DFT results

When the reaction Ru(chd)(CO)2* + H2 → RuH(CO)2(chd·H)* on hydroxylated monoclinic ZrO2(-111), with 4.5 bridging OH per nm², carrying the product of Ru(chd)(CO)3 → Ru(chd)(CO)2* + CO (simulation cell cross-section 1.33 nm²) is calculated with r2SCAN+rVV10 (remark: other bonds change too; the path runs on past a lower product; the reference surface relaxed to a lower form), the H-C distance of the bond formed in the reaction, in the product geometry is 1.18 angstrom and the Ru-H distance of the bond formed in the reaction, in the product geometry is 1.58 angstrom.